Computed values

Q: What does HSE06 on r²SCAN geometries give for 3.0×10²¹ cm⁻³ Bi-doped SiC (polytype 4H, P63mc, C-site dopant fraction 6.25%) (dopants: neutral and periodic, site: hexagonal, neighbors: 4 Si, lattice: undoped r2SCAN, site symmetry: 3m, SOC: off) (remark: not checked against measurements; another form is close in energy, and other methods may prefer it; the valence band edge is ill-defined)?
A: The calculated mean energy of the lowest minority-spin Bi p level in the gap (above the valence band edge) is 0.41 eV, the calculated bottom of the lowest minority-spin Bi p level in the gap (above the valence band edge) is 0.25 eV, the calculated top of the lowest minority-spin Bi p level in the gap (above the valence band edge) is 0.91 eV, the filling of the lowest minority-spin Bi p level in the gap is 100 % and the share on Bi of the lowest minority-spin Bi p level in the gap is 37 %.